DFT results

| crystal | symmetry | system | functional | result |
|---|---|---|---|---|
| Sc5SbSe4 | Immm | - | the Boltzmann equation for a metal (on r2SCAN's electron-phonon coupling, with PBEsol's spin-orbit correction) | conduction-electron mean free path at room temperature calculated with r2SCAN plus any correction for spin-orbit interaction 2.5 nm; ρ_ph(300 K) 56.63 micro-ohm cm; 300 K resistivity of 8-nm-wide square nanowires from r2SCAN, corrected for spin-orbit interaction where applicable 63.4 micro-ohm cm; τ_Drude (300 K, r2SCAN, SOC-corrected where applicable) 4.0 fs; r2SCAN electrical resistivity anisotropy ratio (max/min, including any SOC correction) 1.23; lowest principal value of ρ_e-ph at room temperature from r2SCAN with any correction for spin-orbit interaction 50.13 micro-ohm cm |
| cubic Ag3VTe4 | P-43m, No. 215 | - | r2SCAN+rVV10 | heat of formation -0.14 eV atom⁻¹ |
| rhombohedral Sn3Te4 | R-3m, No. 166 | - | optB86b-vdW | heat of formation -0.23 eV atom⁻¹ |
| orthorhombic Y3Ge7 | Cmmm, No. 65 | (061)-oriented surface | r²SCAN | E_vac − E_F 3.96 eV |